compound & space group & system & theory & CBM effective mass [m0] \\
\hline
CuPt-ordered GaP$_{0.5}$As$_{0.5}$ & - & at 1.5 gigapascals & PBEsol+SOC & 0.11 \\
alpha-CsPbI3 & Pm-3m & - & GLLB-SC & 0.20 \\